When AlAs8Ga3In4 (space group P-4m2) is calculated with DFT (r2SCAN), the density is 5.267 g/cm³, the mean distance to the nearest neighbour is 2.516 Å, the lattice constant a is 4.156 Å, the lattice constant c is 23.63 Å and the mean distance from the As site to its 4 nearest neighbours is 2.551 Å. When silicon(IV) oxide (space group P6_322) is calculated with hybrid DFT (HSE06), the lattice constant a is 5.079 Å, the lattice constant c is 8.555 Å, the density is 2.088 g/cm³, the mean distance to the nearest neighbour is 1.605 Å and the mean distance from Si to its 4 nearest neighbours is 1.607 Å. In the lab, SiO2 (P6322) shows a = 5.01 Å (β-tridymite (intermediate)). In the lab, SiO2 (amorphous, fused quartz) shows a density of 2200 kg/m³, or 2.2 g/cm³ (298 K). We ran SevenNet-l3i5 (machine-learned potential) on Co2MnPt (space group P4/mmm) and found that its volume is 12.6 Å³ per atom. We ran PET-OMat-S (machine-learned potential) on In2LuZr3 (space group P-3m1) (on the lattice of HfZr3In2) (remark: without LO-TO splitting) and found that its highest zone-center phonon frequency is 196 cm⁻¹. We ran hybrid DFT (HSE06) on AgZnZr (space group I4mm) (remark: doubtful: it includes the strain energy of another functional's geometry) and found that its formation energy is -0.10 eV per atom. When S2Se4Ti3 (space group P3m1) is calculated with MVS, the density of states within about 0.2 eV of the Fermi level is 0.190 states/eV per atom. We ran DFT (PBEsol) on LiAuS (space group Cmcm) and found that its lowest optical phonon at the zone centre (negative if imaginary) is 40.94 cm⁻¹, its mean electronic relative permittivity is 7.055 and its long-wavelength refractive index (mean over directions) is 2.656. When TeTi2 (space group I4/mmm) is calculated with RPA@r2SCAN, the formation energy is -0.46 eV per atom. We ran DFT (PBEsol) on AlLuN4Sc2 (space group R3m) and found that its elastic constant C44 is 141.6 GPa, its Poisson's ratio (Hill average) is 0.220, its longitudinal speed of sound in a polycrystal is 7.835 km/s, its transverse speed of sound in a polycrystal is 4.694 km/s and its elastic Debye temperature is 697.0 K. We ran hybrid DFT (HSE06) on B4 magnesium selenide (+0.75% biaxial strain in the (11-20) plane) and found that its calculated smallest direct gap is 3.632 eV. In the lab, unstrained MgSe (zinc blende, F-43m) shows a band gap of 4.05 eV (300 K). We ran PET-OMat-S (machine-learned potential) on Sb2TiZr (space group R-3m) and found that its shear modulus (Hill average) is 36.19 GPa, its Young's modulus (Hill average) is 95.60 GPa, its elastic constant C11 is 134.4 GPa, its elastic constant C12 is 52.09 GPa, its elastic constant C13 is 78.03 GPa and its elastic constant C33 is 115.2 GPa. When AgRh2Zr (space group P4/mmm) is calculated with DFT (r2SCAN), the lowest optical phonon at the zone centre (negative if imaginary) is 118.4 cm⁻¹. We ran DFT (PBEsol) on BaO6PdSb (space group P312) and found that its elastic constant C33 is 105.8 GPa, its elastic constant C44 is 33.03 GPa, its Poisson's ratio (Hill average) is 0.332, its longitudinal speed of sound in a polycrystal is 5.004 km/s, its transverse speed of sound in a polycrystal is 2.509 km/s and its elastic Debye temperature is 337.3 K. We ran DFT (PBEsol) on C4GeSn5 (space group Imm2) and found that its volume is 17.9 Å³ per atom. When Ni2SnZr2 (space group Cmmm) (+1.5% biaxial strain in the (010) plane, other dimensions held) is calculated with PBEsol+DMFT, the largest lasting moment of a d shell in the paramagnet is 0.043 μB, the largest instantaneous moment of a d shell is 1.040 μB and the mass enhancement of the quasiparticles is 1.099. We ran MN15-L on MoNbW8 (space group P-1) (-4.5% biaxial strain in the (001) plane) and found that its density of states within about 0.2 eV of the Fermi level is 0.427 states/eV per atom. When Li5Zn4 (space group P-3m1) is calculated with DFT (PBEsol), the resistivity at 300 K is 11.1 μΩ cm. We ran DFT (PBEsol) on BaCaMgTe3 (space group Cmcm) (-3% biaxial strain in the (100) plane) (remark: doubtful) and found that its static dielectric constant is 13.1. We ran MACE-MPA-0 (machine-learned potential) on Al3Co4Ge (space group P4/mmm) (-1% biaxial strain in the (001) plane) (remark: without LO-TO splitting) and found that its highest zone-center phonon frequency is 377 cm⁻¹. When Au5Cr (space group P4/mmm) is calculated with DFT (PBEsol) (remark: not the ground state; without LO-TO splitting), the highest zone-center phonon frequency is 221 cm⁻¹. We ran DFT (PBEsol) on AlCaSi (space group Cmcm) and found that its resistivity at 300 K is 22.8 μΩ cm. We ran WC on C2LiLuO6 (space group R-3) (+2.4% uniaxial strain along [0001], other dimensions held) and found that its calculated smallest direct gap is 4.888 eV. When InMgPt2 (space group I4/mmm) (+3% biaxial strain in the (001) plane, other dimensions held) is calculated with optB88-vdW, the calculated band gap is 0.00 eV. When Al3AuPd5Zr3 (space group Imm2) is calculated with HSE03, the density of states within about 0.4 eV of the Fermi level is 0.469 states/eV per atom. We ran DFT (r2SCAN) on Cd4HgS3Te2 (space group R3m) (+4.5% shear strain between [11-20] and [1-100]) and found that its energy relative to the unstrained cell is 3.179 meV/atom and its shear stress is 0.797 GPa. We ran HISS on GeOs2Ti (space group Fm-3m) and found that its lowest optical phonon at the zone centre (negative if imaginary) is 203.2 cm⁻¹. When Ba2CrNbSO5 (space group I4mm) is calculated with DFT (PBEsol) (remark: not the ground state), the transverse speed of sound in a polycrystal is 3.455 km/s and the elastic Debye temperature is 470.2 K. When PbSSeSn (space group R3m) (at 4.5 GPa) is calculated with DFT (PBEsol) (remark: without LO-TO splitting), the highest zone-center phonon frequency is 202 cm⁻¹. When Ba2CdIn2O6 (space group C2/m) is calculated with DFT (r2SCAN) (remark: without LO-TO splitting), the highest zone-center phonon frequency is 665 cm⁻¹. When PbSn2Te4Zn (space group C2/m) (on the lattice of CdSn2ZnTe4) is calculated with DFT (PBEsol) (remark: without LO-TO splitting), the highest zone-center phonon frequency is 133 cm⁻¹. We ran DFT (PBEsol) on Be2Cd2STe3 (space group P-4m2) and found that its lowest optical phonon at the zone centre (negative if imaginary) is 26.25 cm⁻¹. We ran vdW-DF3-opt2 on La3P2Se (space group C2/m) and found that its density of states within about 0.4 eV of the Fermi level is 0.328 states/eV per atom.